monoclinic lithium nickel oxide (LiNi$_4$O$_8$) [C2/m, no. 12] was studied in r²SCAN+U, where its theoretical smallest direct band-gap energy E$_g$,dir equals 0.79 eV.